Formula, Space group, Theory, Result, measured
Ni2SnI6, R3m, HSE06, calculated least direct gap 1.65 eV, -
orthorhombic UAgCsTeS2, "Cmcm, orthorhombic", HSE06, calculated least direct gap 1.80 eV, -
rhombohedral BiSrLi2I, "R-3m, rhombohedral", HSE06+D3, calculated least direct gap 2.39 eV; density 5.12 g/cm³, -
cubic AgNO3, "P4_332, cubic", r²SCAN+rVV10, calculated least direct gap 2.83 eV, -
C, Immm, HSE06, calculated least direct gap 1.55 eV, "C (diamond, Fd-3m): smallest direct gap 7.3 eV (298 K)"
trigonal FeSi15H14, "P3, trigonal", HSE06, calculated least direct gap 2.09 eV, -
triclinic GaC2H6TeI, "P1, triclinic", HSE06, calculated least direct gap 2.08 eV, -
rhombohedral Ce2SrO4, "R-3m, rhombohedral", HSE06, calculated least direct gap 2.64 eV; calculated band gap with spin-orbit coupling 2.59 eV, -
hexagonal Ac2SbP, "P6_3/mmc, hexagonal", HSE06, calculated least direct gap 0.55 eV; calculated band gap with spin-orbit coupling 0.00 eV, -
KGaO2, Pbca, HSE06, calculated least direct gap 4.95 eV; density 3.83 g/cm³; energy above competing phases -132 meV/atom, density 3.78 g/cm³
monoclinic V3RbO8, "P2_1/m, monoclinic", HSE06, calculated least direct gap 3.64 eV, -
trigonal SrNa2O2, "P-3m1, trigonal", HSE06, calculated least direct gap 4.34 eV, -
Tl2Nb4O11, C2/c, HSE06, calculated least direct gap 2.68 eV; calculated band gap with spin-orbit coupling 2.44 eV, -
tetragonal MgCu2O4, "I4_1/a, tetragonal", HSE06, calculated least direct gap 2.12 eV, -
weberite-type TaLa3O7, -, HSE06, calculated least direct gap 5.13 eV; calculated band gap with spin-orbit coupling 5.00 eV, band gap 4.6 eV (orthorhombic weberite)
β-K2Te2, "P6_3/mmc, hexagonal", r²SCAN+rVV10, calculated least direct gap 0.94 eV, -
monoclinic Cs7AsTe2, "P2_1/m, monoclinic", HSE06, calculated least direct gap 1.12 eV; calculated band gap with spin-orbit coupling 0.97 eV, -
monoclinic WAs2O7, "C2, monoclinic", r²SCAN+U, calculated least direct gap 2.70 eV, -
tetragonal Ta2AlLa3Li2O12, "I4_1/acd, tetragonal", HSE06, calculated least direct gap 5.83 eV; calculated band gap with spin-orbit coupling 5.77 eV; density 6.50 g/cm³; energy above competing phases -2 meV/atom, -
trigonal Hf2In2BaRb3SbO12, "P3m1, trigonal", PBEsol, calculated least direct gap 2.71 eV, -
CaAl2ON2, Cmc21, HSE06, calculated least direct gap 4.39 eV; density 3.13 g/cm³; energy above competing phases 115 meV/atom, -
rhombohedral Ge6Si65Sb4, "R3, rhombohedral", HSE06, calculated least direct gap 0.57 eV; calculated band gap with spin-orbit coupling 0.47 eV; density 2.91 g/cm³; energy above competing phases 45 meV/atom, -
Rb3ScAs2, Ibam, HSE06, calculated least direct gap 1.19 eV; calculated band gap with spin-orbit coupling 1.18 eV, -
CuCdBeGaTe4, I-4, r2SCAN, calculated least direct gap 1.27 eV, -